Simulation summary

compound; case; functional; remark; core-level Zr 3d5/2 binding energy (from the vacuum level of the adsorbate-free surface, calibrated to one measured line) [eV]
hydroxylated monoclinic ZrO2(-111) surface (4.5 bridging OH/nm²); "surface Zr atom (bonded to 6 O, and to F of the adsorbate; 1.7 Å below the adsorbate-free surface's top heavy atom) beside reacted HF (split into F (on Zr) and H (on O)), coverage 0.75 per nm²"; HSE06 ΔSCF on r2SCAN+rVV10 geometries; "its lab check passed, but had no case like this; its calibration, in a metal, may not carry over; other products may be lower; less sure for a transition metal in a compound"; 186.30